Computed values

We ran r²SCAN on bcc Mo(110) under a thin melt-quenched SiC layer (layer of 45 atoms per nm², mean of 2 samples, 112 Å² surface cell) (remark: a learned potential made the layer) and found that its average Mo–C bond length between deposited atoms and the substrate is 2.20 Å and its average Mo–Si bond length between deposited atoms and the substrate is 2.71 Å.